| formula | case | functional | remark | desorption energy of the volatile etch product [eV] |
|---|---|---|---|---|
| GaF3 in the amorphous phase | reaction Ga(hfac)* + 2 F* → Ga vacancy + GaF2(hfac)(g) at a top Ga atom (originally bonded to 5 F), in-plane supercell area: 1.39 nm2 | rev-vdW-DF2//r²SCAN+rVV10 | not checked against measurements; one site of one small amorphous model | 2.33 |
| alpha-AlF3 (01-12), 5-fold coordinated site | reaction Al(NH2)* + 2 F* → Al vacancy + AlF2(NH2)(g) at a top Al atom (originally bonded to 5 F), in-plane supercell area: 1.92 nm2 | rev-vdW-DF2//r²SCAN+rVV10 | not checked against measurements | 5.17 |
| β-ZrF4(100) | reaction Zr(CO)* + 4 F* → Zr vacancy + ZrF4(CO)(g) at a top Zr atom (originally bonded to 6 F), 1.54 nm² cell | r²SCAN+rVV10 | not checked against measurements | 3.60 |
| bare α-Al2O3(0001) | reaction AlCl3(NH3)* + 3 H* (on O) → Al vacancy holding 3 H + AlCl3(NH3)(g) at a top Al atom (originally bonded to 3 O), 1.37 nm² cell | RPBE//r²SCAN+rVV10 | not checked against measurements; a state may be metastable | 1.39 |
| fluorinated (10-10)-oriented wurtzite ZnO, fluorine areal density 11.9×10¹⁴ cm⁻² | reaction Zn(acac)* + F* → Zn vacancy + ZnF(acac)(g) at a top Zn atom (originally bonded to 4 F and 1 O), in-plane supercell area: 1.34 nm2 | ωB97M-V//r²SCAN+rVV10 | not checked against measurements; the surface is metastable, as it has a lower form | 2.94 |
| fluorinated anatase TiO2 (101) slab with 10.3 F atoms per square nanometre | reaction Ti(CH3)3* + F* → Ti vacancy + TiF(CH3)3(g) at a top Ti atom (originally bonded to 4 O and 2 F), in-plane supercell area: 1.16 nm2 | HSE06-D3(BJ)//r²SCAN+rVV10 | not checked against measurements; a state may be metastable | 2.14 |
| fluorinated β-Ga2O3(010), with 11.6 F per nm² | reaction Ga(C2H5)* + 2 F* → Ga vacancy + GaF2(C2H5)(g) at a top Ga atom (originally bonded to 3 F and 2 O), 1.37 nm² cell | ωB97M-V//r²SCAN+rVV10 | not checked against measurements; the surface is metastable, as it has a lower form | 4.44 |
| (10-14) NiCl2 with one additional NiCl2 unit | reaction Ni(PEt3)* + 2 Cl* → NiCl2(PEt3)(g) at the added Ni atom (originally bonded to 4 Cl), in-plane supercell area: 1.44 nm2 | r²SCAN+rVV10 | not checked against measurements; a structure isn't fully relaxed; another spin state is close in energy | 2.22 |
| (100) HfF4 with one additional HfF4 unit | reaction Hf(hfac)4* → Hf(hfac)4(g) at the added Hf atom (originally bonded to 6 F), in-plane supercell area: 1.52 nm2 | RPBE//r²SCAN+rVV10 | not checked against measurements; crowded by its periodic images | -2.17 |
| HfOF2 in the amorphous phase | reaction Hf(hfac)2* + 2 F* → Hf vacancy + HfF2(hfac)2(g) at a top Hf atom (originally bonded to 6 F), in-plane supercell area: 1.39 nm2 | r²SCAN+rVV10 | not checked against measurements; a state may be metastable; crowded by its periodic images; one site of one small amorphous model | 3.03 |
| F-terminated m-ZrO2(-111) (18.0 F nm⁻²) | reaction Zr(OCH3)3* + F* → Zr vacancy + ZrF(OCH3)3(g) at a top Zr atom (originally bonded to already come out onto the surface, 6.4 Å from its site, and has 6 F), rebuilt surface, 1.33 nm² simulation cell | r²SCAN+rVV10 | not checked against measurements; includes a rearrangement of the surface; the surface has many rebuilt forms, and lower ones may exist; the surface is metastable, as it has a lower form | 3.63 |
| LaCl3(10-10) | reaction La(PMe3)* + 3 Cl* → La vacancy + LaCl3(PMe3)(g) at a top La atom (originally bonded to 8 Cl), 1.96 nm² cell | ωB97M-V//r²SCAN+rVV10 | not checked against measurements | 5.54 |